DFT results

1. zinc-blende gallium antimonide (space group F-43m): r2SCAN meta-GGA Frohlich mass (hole) 0.26 m_e, Frohlich mass (electron) 0.028 m_e
2. scandium(III) selenide (Sc2Se3) (space group Fddd): r2SCAN meta-GGA Frohlich mass (hole) 0.47 m_e, Frohlich mass (electron) 0.51 m_e
3. elpasolite Cs2F6NaSc (space group Fm-3m): r2SCAN meta-GGA (remark: The zero-point shift is larger than 1.5 eV, far beyond any that we have tested, so it's doubtful) Frohlich mass (hole) 17 m_e, Frohlich mass (electron) 9.8 m_e
4. Cl4Cs2I2Pd (space group I4/mmm): r2SCAN meta-GGA Frohlich mass (hole) 1.7 m_e, Frohlich mass (electron) 0.36 m_e
5. orthorhombic silver indium sulfide: r2SCAN meta-GGA Frohlich mass (hole) 0.93 m_e, Frohlich mass (electron) 0.14 m_e
6. Ba2GeSe4 (space group P2_1/m): r2SCAN meta-GGA Frohlich mass (hole) 0.84 m_e, Frohlich mass (electron) 0.47 m_e
7. AlB6O18Sr6Y (space group R-3): r2SCAN meta-GGA Frohlich mass (hole) 16 m_e, Frohlich mass (electron) 0.52 m_e
8. ordered Sc0.25Al0.75N (space group Cm): r2SCAN meta-GGA Frohlich mass (hole) 4.9 m_e, Frohlich mass (electron) 0.34 m_e
9. Li7O6Ta (space group R3): r2SCAN meta-GGA Frohlich mass (hole) 2.3 m_e, Frohlich mass (electron) 4.5 m_e
10. post-perovskite calcium stannate: r2SCAN meta-GGA Frohlich mass (hole) 5.4 m_e, Frohlich mass (electron) 0.36 m_e
11. Ca3Al2O6 (space group I4/mmm): r2SCAN meta-GGA Frohlich mass (hole) 1.4 m_e, Frohlich mass (electron) 0.65 m_e
12. CuS3SnY (space group P2_1/m): r2SCAN meta-GGA Frohlich mass (hole) 0.90 m_e, Frohlich mass (electron) 1.0 m_e
13. BeCdP4Sn2 (space group I-4): r2SCAN meta-GGA Frohlich mass (hole) 0.36 m_e, Frohlich mass (electron) 0.27 m_e
14. BiO2Rb (space group C2/c): r2SCAN meta-GGA Frohlich mass (hole) 2.1 m_e, Frohlich mass (electron) 0.94 m_e
15. Nowotny–Juza AsCdLi: r2SCAN meta-GGA Frohlich mass (hole) 0.37 m_e, Frohlich mass (electron) 0.040 m_e
16. hexagonal perovskite Ba5O15Ta4: r2SCAN meta-GGA Frohlich mass (hole) 2.5 m_e, Frohlich mass (electron) 1.3 m_e